crystal	space group	method	remark	magnetic moment [μB/atom]
B4Bi2Cu5O14	P-1, triclinic	r2SCAN+U	the magnetic order is undecided	0.04
Ga2MgN4Si	I-42m, tetragonal	r²SCAN	-	0.00
copper telluride Cu2Te3	C2/m, monoclinic	rev-vdW-DF2	-	0.00
Lu-Ni-Ga compound Lu6Ni2Ga	Immm, orthorhombic	r²SCAN	-	0.00
barium nickel arsenide BaNi8As4	I4/m, tetragonal	r²SCAN	-	0.00
erbium borate (ErBO3)	C2/c, monoclinic	HSE	4f moments left out	0.00
titanium molybdenum boride TiMoB2	Pmc21, orthorhombic	r²SCAN	-	0.00
N2SiTi3	P63/mmc, hexagonal	r²SCAN	-	0.00
CdGaSSb	R3m, rhombohedral	r2SCAN+rVV10	-	0.00
NbRhSb	F-43m	r²SCAN	-	0.33
La-Fe-Co compound LaFeCo	Imma, orthorhombic	r²SCAN	-	1.02
calcium iridium germanide Ca2Ir2Ge	Immm, orthorhombic	r²SCAN	-	0.00